DFT results

* 3C-SiC (space group No. 216), uniaxial [001] strain of -1.5%, laterally clamped: vdW-DF-cx (remark: doubtful: the result may have an error that comes from the set-up or the analysis) me* 0.30 m₀; vs lab value: unstrained SiC (zincblende, F-43m): electron mass = 0.31 m_e
* ordered Cd0.5Zn0.5S (space group No. 156), +1% biaxial strain parallel to (10-10): vdW-DF-C09 me* 0.14 m₀